Simulation summary

Q: What does HSE06 on r2SCAN geometries give for Si3Ge:V (P-4m2, [V] = 7.5×10²⁰ cm⁻³, 6.25% of Ge sites) (ordered alloy, neutral dopants in a periodic supercell, undoped r2SCAN lattice parameters, without SOC) (remark: not checked against measurements)?
A: The mean position of the majority-spin V d resonance in the conduction band with respect to the valence band top is 1.36 eV, the minimum energy of the spin-majority V d level in the CB, measured from the valence band maximum is 0.91 eV, the top of the vanadium d level, majority spin, in the conduction band, above the valence band edge is 1.87 eV, the occupancy of the majority-spin V d-like state in the CB is 0.0 % and the share on V of the majority-spin V d level in the conduction band is 55 %.